Simulation summary

RPBE on r2SCAN geometries run on W₂C (space group P-31m, No. 162), Ti solute, rich limits set by the pure elements or spontaneous vacancies, ignoring other compounds (remark: the same calculation in r2SCAN missed its lab check) finished: activation energy for W-vacancy-mediated diffusion at equilibrium under W-rich conditions, referenced to the most stable site = 4.37 eV, equilibrium activation energy for diffusion by the W vacancy mechanism, relative to its most stable site (C-rich limit) = 4.32 eV